First-principles data

4H-silicon carbide, Si vacancy defect (VSi), 4H polytype, charge -3, spin 1/2, on the quasi-cubic site of Si, about Cs symmetry, nucleus: C with 4 Si at 1.87 to 1.91 Å, 3.15 Å from the atom with the most spin by HSE (remark: rough, as it's sensitive to the k-mesh) → isotropic ¹³C hyperfine coupling constant -4.33 MHz, b(¹³C) (where A∥ = a + 2b) 2.32 MHz